First-principles data

Task: estimate the r2SCAN with semicore states result for an O atom (bonded to 2 In and 2 Zn at 2.00 to 2.24 Å) in amorphous InGaZnO4 (cooled at 3 K/ps) (defect-free, quenched sample 4) (remark: such values missed their lab check; a learned potential made the glass).
Answer: C_Q(¹⁷O) -1.95 MHz